Compound  System  Functional  Remark  Result
zirconium interstitial in amorphous Ru₅₀Ta₅₀  optimized from starting points in the largest free-volume pockets, avg. over sites  PBEsol on r²SCAN geometries  the same calculation in r2SCAN missed its lab check; a learned potential made the glass; some hops end in hardly any well; single hops understate the barrier to diffusion  smallest single-jump activation barrier 1.79 eV
sodium interstitial in amorphous W₄N  optimized from starting points in the largest free-volume pockets, avg. over sites  PBEsol on r²SCAN geometries  the same calculation in r2SCAN missed its lab check; a learned potential made the glass; the glass settled further at some sites; single hops understate the barrier to diffusion  smallest single-jump activation barrier 2.46 eV; formation energy of the saddle-point configuration of the lowest-barrier hop, with μ_Na = E(bulk Na) 5.15 eV
tin interstitial in amorphous Ta₃₆Si₁₄N₅₀  optimized from starting points in the largest free-volume pockets, avg. over sites  RPBE on r²SCAN geometries  the same calculation in r2SCAN missed its lab check; a learned potential made the glass; other atoms move most in some hops; the glass settled further at some sites; single hops understate the barrier to diffusion  smallest single-jump activation barrier 2.20 eV; formation energy of the saddle-point configuration of the lowest-barrier hop, with μ_Sn = E(bulk Sn) 4.16 eV
tungsten interstitial in amorphous Ni₅₀Ta₅₀  optimized from starting points in the largest free-volume pockets, avg. over sites  RPBE on r²SCAN geometries  the same calculation in r2SCAN missed its lab check; a learned potential made the glass; single hops understate the barrier to diffusion  smallest single-jump activation barrier 1.35 eV
tungsten interstitial in amorphous Ti₃₇Al₂₇C₃₆  optimized from starting points in the largest free-volume pockets, avg. over sites  RPBE on r²SCAN geometries  the same calculation in r2SCAN missed its lab check; a learned potential made the glass; other atoms move most in some hops; single hops understate the barrier to diffusion  smallest single-jump activation barrier 1.24 eV; formation energy of the saddle-point configuration of the lowest-barrier hop, with μ_W = E(bulk W) 2.07 eV
tungsten interstitial in amorphous Ti₄₂Si₈N₅₀  optimized from starting points in the largest free-volume pockets, avg. over sites  PBEsol on r²SCAN geometries  the same calculation in r2SCAN missed its lab check; a learned potential made the glass; the glass settled further at some sites; single hops understate the barrier to diffusion  smallest single-jump activation barrier 1.62 eV; formation energy of the saddle-point configuration of the lowest-barrier hop, with μ_W = E(bulk W) 2.17 eV
boron interstitial in amorphous Ta₅₀Si₂₀N₃₀  optimized from starting points in the largest free-volume pockets, avg. over sites  PBEsol on r²SCAN geometries  the same calculation in r2SCAN missed its lab check; a learned potential made the glass; the glass settled further at some sites; some hops don't start from their lowest state; single hops understate the barrier to diffusion  smallest single-jump activation barrier 0.95 eV; formation energy of the saddle-point configuration of the lowest-barrier hop, with μ_B = E(bulk B) 1.25 eV
molybdenum interstitial in amorphous TaB₂  optimized from starting points in the largest free-volume pockets, avg. over sites  DFT (r2SCAN)  this method missed its lab check; a learned potential made the glass; other atoms move most in some hops; single hops understate the barrier to diffusion  smallest single-jump activation barrier 2.68 eV; formation energy of the saddle-point configuration of the lowest-barrier hop, with μ_Mo = E(bulk Mo) 3.13 eV
rhodium interstitial in amorphous Ni₅₀Zr₅₀  optimized from starting points in the largest free-volume pockets, avg. over sites  RPBE on r²SCAN geometries  the same calculation in r2SCAN missed its lab check; a learned potential made the glass; single hops understate the barrier to diffusion  smallest single-jump activation barrier 0.79 eV
molybdenum interstitial in amorphous Ti₃₇Al₂₇C₃₆  optimized from starting points in the largest free-volume pockets, avg. over sites  DFT (r2SCAN)  this method missed its lab check; a learned potential made the glass; single hops understate the barrier to diffusion  smallest single-jump activation barrier 1.57 eV; formation energy of the saddle-point configuration of the lowest-barrier hop, with μ_Mo = E(bulk Mo) 1.87 eV
antimony interstitial in amorphous WN  optimized from starting points in the largest free-volume pockets, avg. over sites  PBEsol on r²SCAN geometries  the same calculation in r2SCAN missed its lab check; a learned potential made the glass; a lower path may be missing; the glass settled further at some sites; single hops understate the barrier to diffusion  smallest single-jump activation barrier 2.41 eV; formation energy of the saddle-point configuration of the lowest-barrier hop, with μ_Sb = E(bulk Sb) 3.79 eV
an extra Ru atom in amorphous Ni60Nb40  relaxed from the largest voids, mean over sites  RPBE on r²SCAN geometries  the same calculation in r2SCAN missed its lab check; a learned potential made the glass; single hops understate the barrier to diffusion  smallest single-jump activation barrier 1.29 eV